DFT results

harmonic transition-state theory on r²SCAN+rVV10//rev-vdW-DF2 predicts that scission of surface-bound CH₂C(C)CC into surface-bound CH₂CCC and a carbon adatom on Ru(0001) (remark: the same calculation in rev-vdW-DF2 missed its lab check on barriers) has a log10 of the forward rate constant in s⁻¹ at 200 °C of -0.6, a log10 of the forward rate constant in s⁻¹ at 300 °C of 1.9, a log10 of the forward rate constant in s⁻¹ at 400 °C of 3.7 and a 300 °C reverse rate constant per site at unit coverages, log10(k/s⁻¹) of -0.9.
harmonic transition-state theory on rev-vdW-DF2 predicts that the surface reaction H₂O(ads) + Br(ads) → HBr(ads) + OH(ads) on Mo(110) bearing 6.2 preadsorbed Br per nm² (in-plane cell area 1.12 nm²) (remark: this method missed its lab check on clean surfaces' barriers; the barrier may be too high, as the path starts above the reactants' lowest state; the saddle is mainly another motion than the bond's breaking) has a base-10 logarithm of the per-site forward rate constant in s⁻¹ at 200 °C and unit coverages of -5.1, a base-10 logarithm of the per-site forward rate constant in s⁻¹ at 300 °C and unit coverages of -2.2, a base-10 logarithm of the per-site forward rate constant in s⁻¹ at 400 °C and unit coverages of -0.2 and a 300 °C reverse rate constant per site at unit coverages, log10(k/s⁻¹) of 6.4.